At the DFT-PBEsol level, the Zn6Ir2Mg(11-20) surface (R-3m) (d_slab = 10.9 Å) shows a work function of 4.01 eV. According to MVS, the Ni8Sb(001) surface (I4/mmm) (d_slab = 7.2 Å) has a work function of 4.88 eV. According to SOGGA, the Bi2NiO6(001) surface (P4_2/mnm) (d_slab = 14.7 Å) has a work function of 5.18 eV. At the DFT-PBEsol level, the TaHfN2(10-10) surface (P-3m1) (d_slab = 5.2 Å) shows a work function of 4.25 eV. According to r2SCAN+SOC, the (110) surface of Zr2PdGa (P4/mmm) (6.4 Å film) has a work function of 3.96 eV. According to AM05, the Au3Pd(10-10) surface (P6_3/mmc) (d_slab = 9.8 Å) has a work function of 5.25 eV. At the r2SCAN+rVV10 level, the NiSe(0001) surface (P6_3/m) (d_slab = 5.6 Å) shows a work function of 5.15 eV. At the HSEsol level, a (100) film of Ni8Nb (slab thickness ca. 11 Å, Miller indices {110} in the underlying cubic lattice, Pd substitution at the outermost Ni positions) (remark: doubtful) shows a work function of 4.62 eV. At the DFT-HSE06 level, the (010) surface of CaNi2In2 (C2/m) (6.0 Å film) shows a work function of 3.70 eV. At the DFT (LDA) level, the (010) surface of Ag2Cu3In (Cm) (9.1 Å film) shows a work function of 4.54 eV. According to WC, a (001) film of Co7Nb2 (ca. 12 Å thick, outermost cobalt exchanged for copper) has a work function of 4.83 eV. According to DFT-r2SCAN, the NiCo2Fe3(11-20) surface (P3m1) (d_slab = 6.1 Å) (remark: not the ground state) has a work function of 4.03 eV. At the DFT (LDA) level, a (100) film of SnZnCo (thickness: approx. 10 Å, indexing: ordered cell, substitution: Mn for outermost Co) shows a work function of 4.43 eV. At the DFT-PBEsol level, the (0001) surface of NiSnSb (R-3m) (7.0 Å film) shows a work function of 4.35 eV. At the DFT (LDA) level, the CoSc2Si2(010) surface (C2/m) (d_slab = 7.8 Å) shows a work function of 3.88 eV. At the DFT (LDA) level, the Sn2In6Mg(10-10) surface (P-3m1) (d_slab = 9.0 Å) shows a work function of 4.10 eV.